DFT results

Within HSE06 ΔSCF on r2SCAN+rVV10 geometries, a surface Ga atom (bonded to 5 O; 1.7 Å below the adsorbate-free surface's top heavy atom) beside reacted TaCl5 (split into Cl4Ta (on Ga and O) and Cl (on Ga)) on bare β-Ga2O3(010) (coverage 0.73 per nm²) (remark: its lab check passed, but had no case like this; the surface is metastable, as it has a lower form; other products may be lower) is found to have a Ga 2p3/2 chemical shift referenced to the substrate's own Ga 2p3/2 line of 0.44 eV.
Within r2SCAN ΔSCF on r2SCAN+rVV10 geometries, a surface Ga atom (bonded to 3 N, and to F of the adsorbate; 0.1 Å below the adsorbate-free surface's top heavy atom) beside intact adsorbed XeF2 on bare GaN(10-10) (coverage 1.01 per nm²) (remark: its lab check passed, but had no case like this; at best metastable, as a reacted form is lower) is found to have a Ga 2p3/2 chemical shift referenced to the substrate's own Ga 2p3/2 line of 0.32 eV, a Ga 2p3/2 CLS in the initial-state approximation, relative to the substrate peak of 0.14 eV and a core-hole screening contribution to the Ga 2p3/2 BE shift relative to the substrate signal of 0.18 eV.
A surface Ga atom (bonded to 2 As, and to F and N of the adsorbate; 0.2 Å below the adsorbate-free surface's top heavy atom) beside reacted NF3 (split into FN (on As and Ga) and 2 × F (on Ga)) on bare GaAs(110) (coverage 0.74 per nm²) was studied in r2SCAN ΔSCF on r2SCAN+rVV10 geometries (remark: its lab check passed, but had no case like this; other products may be lower), where its Ga 2p3/2 chemical shift referenced to the substrate's own Ga 2p3/2 line equals -0.07 eV, its Ga 2p3/2 CLS in the initial-state approximation, relative to the substrate peak equals -0.73 eV and its core-hole screening contribution to the Ga 2p3/2 BE shift relative to the substrate signal equals 0.66 eV.
A surface Ga atom (bonded to 3 As, and to Cl of the adsorbate; 0.4 Å below the adsorbate-free surface's top heavy atom) beside reacted SiH2Cl2 (split into ClH2Si (on As) and Cl (on Ga)) on clean (110) surface of In0.5Ga0.5As (areal coverage of 0.69 per square nanometer) was studied in r2SCAN ΔSCF on r2SCAN+rVV10 geometries (remark: its lab check passed, but had no case like this; the alloy is an ordered stand-in; other products may be lower), where its Ga 2p3/2 chemical shift referenced to the substrate's own Ga 2p3/2 line equals 0.11 eV, its Ga 2p3/2 CLS in the initial-state approximation, relative to the substrate peak equals -0.23 eV and its core-hole screening contribution to the Ga 2p3/2 BE shift relative to the substrate signal equals 0.34 eV.